Computed values

Compound, Symmetry, Method, Result
chromium niobate, I41md, DFT-PBE, magnetic moment per atom 0.50 Bohr magnetons per atom
ordered Sn0.25Ge0.75Se, C2/m, PET-MAD-S 1.6 (machine-learned potential), formation energy -0.20 eV/atom